DFT results

scission of surface-bound CCHCHC(C)C into surface-bound CCHCHCC and a carbon adatom on Ir(211) was studied in optB88-vdW//rev-vdW-DF2 (remark: not checked against measurements), where its ΔE_rxn (species adsorbed separately) equals 0.01 eV.

Within optB88-vdW//rev-vdW-DF2, the reaction MoNBr3* → MoNBr2* + Br* on Mo/N-terminated β-Mo2N(001) (remark: this method puts whole depositions too far uphill) is found to have a ΔE_rxn (species adsorbed separately) of -0.04 eV.

Within r2SCAN+rVV10, the reaction SiH2I2 → SiH2I* + I* at a full inhibitor layer of butanethiol (bound by BuSH → C4H9S* + ½ H2; 5.6 per nm²), less one molecule per cell, on bare TiN(100) surface (surface cell area 1.78 nm²) (remark: not checked against measurements; the reference layer relaxed to a lower form) is found to have an energy of the adsorbed products relative to the separated reactants of -0.61 eV.

The reaction SiCl4 → SiCl3* + Cl* (dissociative adsorption) on adsorbate-free Mo(110) (1.12 nm² supercell) was studied in r2SCAN+rVV10 (remark: not checked against measurements; other bonds change too), where its energy change on going from the separated reactants to the product equals -6.05 eV.

Within rev-vdW-DF2, the Langmuir–Hinshelwood step WCl₅* + AlH₃Cl* → WHCl₅* + AlH₂Cl* on W(110) (remark: this method puts whole depositions too far uphill; a pose with a barely broken bond is lower) is found to have a ΔE_rxn (species adsorbed separately) of 1.06 eV.

the reaction CH3C(CH2)OH* → CH3C(CH)OH* + H* on Rh(211) was studied in RPBE//rev-vdW-DF2 (remark: not checked against measurements), where its ΔE_rxn (species adsorbed separately) equals -0.15 eV.

The reaction O-[C4H12NSi]* + Hf(MeCp)2Me2 → O-Hf(MeCp)2Me* + [C4H12NSi]Me (Hf(MeCp)2Me2 = dimethylbis(methylcyclopentadienyl)hafnium) at a full inhibitor layer of bis(dimethylamino)dimethylsilane (bound by SiMe2(NMe2)2 + H* → SiC4H12N* + C2H7N; 2.1 per nm²) on a-SiO₂ with an OH site density of 4.1 sites/nm² (surface cell area 1.45 nm²) was studied in r2SCAN+rVV10 (remark: not checked against measurements; one patch of a glass that a learned potential made; the slab has a lower form), where its energy of the adsorbed products relative to the separated reactants equals 0.22 eV and its reaction energy from the separated reactants to the separated products equals -0.19 eV.

Within rev-vdW-DF2 on r2SCAN+rVV10 geometries, the reaction Si-C + HCl → Si-Cl + H-C of one molecule with one Si-C bond in hydrogenated amorphous silicon carbonitride (SiCN:H) with 39% H (modelled as Si36N22C28H54) (lowest found in a search over such bonds) (remark: the same calculation in r2SCAN+rVV10 missed its lab check on reaction energies; the glass is a bond-switching model) is found to have a Δ_rE relative to the infinitely separated molecule and glass, negative if exoergic of -1.99 eV.

Within RPBE//r2SCAN+rVV10, the etch step *NbBr3 + *Br → NbBr4(g) (the Nb is an adatom, and takes Br from the terrace) on Nb(110) with 3.3 Br per nm² on its terrace (1.23 nm² cell) (remark: not checked against measurements; other bonds change too; the open-shell product is less sure) is found to have an energy of reaction with the products at infinite separation of 3.30 eV, a reaction energy of the product desorption step of 3.00 eV and a ΔE_des of the volatile product from its most stable adsorbed configuration located of 3.22 eV.

Within r2SCAN+rVV10, the reaction B-O + NH3 → B-NH2 + H-O of one molecule with one B-O bond in BPSG dielectric containing three boron and two phosphorus atoms per 14 silicon atoms (represented by Si₂₈B₆P₄O₇₅) (at a single typical bond 1.37 Å long, where the attacked boron has 3 B–O bonds and the leaving oxygen has 1 O–B and 1 O–Si bonds 138° apart) (remark: this method missed its lab check on reaction energies; the glass is a bond-switching model) is found to have a Δ_rE relative to the infinitely separated molecule and glass, negative if exoergic of 0.20 eV.

Within RPBE//rev-vdW-DF2, *SiCl₃ → *SiCl₂ + *Cl on t-MoSi₂(112) (tetragonal phase, Si-terminated) (remark: not checked against measurements) is found to have a ΔE_rxn (species adsorbed separately) of -0.12 eV.

Within optB88-vdW//rev-vdW-DF2, the dissociation of adsorbed SiH₂I₂ into adsorbed SiHI₂ and H on the Co/Si-terminated CoSi₂(110) surface (remark: not checked against measurements) is found to have a ΔE_rxn (species adsorbed separately) of -0.78 eV.

The reaction Si (adatom) + Ga (top layer) → Si (top layer) + Ga (adatom) (an adatom's exchange into the top layer) on clean (110) face of GaSb (1.58 nm² supercell) was studied in rev-vdW-DF2//r2SCAN+rVV10 (remark: not checked against measurements), where its energy of the products relative to the reactants equals -0.76 eV.

The reaction PHC(CH3)3* → PH2* + CH2C(CH3)2(g) (β-hydride elimination; the group's β H atom goes to the P atom that bore the alkyl) at the two atoms of one dimer (Ge-PHC(CH3)3 and Ge-H) on Ge-monolayer-covered Si(001)-(2×1), H-terminated except at the reaction site (2.36 nm² supercell) was studied in ωB97M-V//r2SCAN+rVV10 (remark: not checked against measurements), where its overall reaction energy, products separated equals 1.20 eV, its reaction energy to the adsorbed products, before desorption equals 0.96 eV and its E_des (product) equals 0.24 eV.

Within optB88-vdW//r2SCAN+rVV10, the reaction Ru(EtCp)2 → C14H17Ru* + H* (by C-H scission; Ru(EtCp)2 = bis(ethylcyclopentadienyl)ruthenium) at a full inhibitor layer of bis(dimethylamino)dimethylsilane (bound by SiMe2(NMe2)2 → SiC6H17N2* + ½ H2; 0.7 per nm²) on bare cobalt(0001) (surface cell area 1.47 nm²) (remark: not checked against measurements; no path to this product was searched; the inhibitors move aside, over an unknown barrier) is found to have an energy of the adsorbed products relative to the separated reactants of -1.96 eV.

the reaction AlH2(iPr-amd)* → AlH2* + iPr-amd* on Al/Ni-terminated NiAl(110) (iPr-amd: N,N'-diisopropylacetamidinate) was studied in RPBE//rev-vdW-DF2 (remark: this method puts whole depositions too far uphill), where its ΔE_rxn (species adsorbed separately) equals 1.48 eV.